First-principles data

formula & space group & system & theory & remark & result \\
\hline
(110) zinc-blende ZnPo surface & - & 20.0-Å-thick slab & HISS & - & EA 4.06 eV \\
Y2O3 & - & (001) film, about 13 Å thick, with Sc for the outermost Y & LDA & - & ionisation energy 5.72 eV \\
scheelite-type TmVO$_4$ & - & - & HSE & - & maximum atom-resolved spin moment 1.960 μB \\
Ca$_2$WO$_5$ & C2 & - & r²SCAN & - & calculated widest band gap in the vicinity of the Fermi level 3.945 eV; calculated HOMO-LUMO gap 3.945 eV \\
Y$_6$BS$_5$ & C2/m & - & SG4 & doubtful: it includes the strain energy of another functional's geometry & E$_f$ -1.84 eV per atom \\
Pt$_2$Pd$_5$ & C2/m & neutral palladium vacancy (next to 9 Pd and 3 Pt), supercell size: 28 atoms & r²SCAN & - & mean radial displacement of the defect's first coordination shell (positive outward) -0.050 Å; largest host-atom relaxation distance 0.088 Å \\
(11-20) Ge$_6$SiC surface & R3m & 9.5-Å-thick slab & r²SCAN & - & ionisation energy 4.75 eV \\
(110) Ta$_8$Sn surface & I4/mmm & 13.9-Å-thick slab & GGA-PBEsol & - & E$_{surf}$ 3.06 J/m^2 \\
VTaNbC$_3$ & I4mm & - & r²SCAN & - & E$_f$ -0.64 eV per atom \\
Hf$_3$NbN$_4$ & R-3m & - & GGA-PBEsol & without LO-TO splitting & maximum zone-center phonon frequency (no LO-TO splitting) 549 cm-1 \\
MgCdZnSe$_3$ & P3m1 & phosphorus incorporated on the selenium sublattice (next to 1 Cd and 3 Mg), 1 out of 12 & r2SCAN+D3(BJ) & - & substitution energy 2.90 eV \\
Hf$_3$MoC$_2$Si$_2$ & P3m1 & neutral molybdenum-on-hafnium antisite (site 3 of 3), 32-atom supercell, referenced to the pure elements & SOGGA & doubtful: it includes the strain energy of another functional's geometry & ΔE$_f$ 1.58 eV \\
(100) Cu$_2$SiSe$_3$ surface & Cmc2$_1$ & 11.5-Å-thick slab & HSE & - & average nearest-neighbor distance 2.302 Å; film thickness t from the outermost nuclear positions 9.724 Å; shortest nearest-neighbor distance 2.226 Å \\
(110) TaMo surface & P4mm & 9.0-Å-thick slab & HSE & - & calculated band gap 0.00 eV \\
Pt$_3$Pd$_7$ & C2/m & - & PET-OMat-S (machine-learned potential) & - & bulk modulus 187 GPa \\
rock-salt InAs & - & silver incorporated on the indium sublattice, 1 out of 16 & TM & - & electronic DOS in a window of about ±0.4 eV centered on the Fermi energy 0.505 states/eV per atom \\
monoclinic Pb₃SSeTe & C2/m & - & GGA-PBEsol & doubtful & hole effective mass (harmonic mean over directions) 0.105 mₑ \\
Hf$_4$NbC$_2$N$_3$ & I4mm & neutral hydrogen interstitial, 50-atom supercell, referenced to the pure elements & PET-OMAD-S (machine-learned potential) & - & ΔE$_f$ 1.31 eV \\
Sr2PdAg & - & (110) film, about 13 Å thick, with Cu for the outermost Ag & HSE & doubtful & electronic DOS in a window of about ±0.2 eV centered on the Fermi energy 0.431 states/eV per atom \\
Hf$_4$SeS & P-6m2 & molybdenum incorporated on the hafnium sublattice (3-fold site), 1 out of 16 & GGA-PBEsol & - & electronic DOS in a window of about ±0.4 eV centered on the Fermi energy 0.573 states/eV per atom \\
Sc3VRu4 & P4/mmm & La substituting for Sc (14-fold site), 1 in 12 & HSEsol & - & electronic DOS in a window of about ±0.4 eV centered on the Fermi energy 0.322 states/eV per atom \\
Ca3SnSe4 & - & (110) film, about 12 Å thick ({100} on the underlying cubic axes) & GGA-PBEsol & - & cell parameter a 5.892 Å; unit-cell edge length b 11.83 Å; average nearest-neighbor distance 2.857 Å; vertical distance between the top and bottom atoms 8.893 Å \\
NbVMoSi$_2$ & Cmmm & - & HISS & - & cell volume per atom 14.1 A^3/atom \\
Sc$_4$C$_3$ & I-43d & arsenic incorporated on the carbon sublattice, 1 out of 12 & r2SCAN+D3(BJ)-ATM & doubtful & total spin magnetic moment of the cell 0.311 μB; maximum atom-resolved spin moment 0.025 μB \\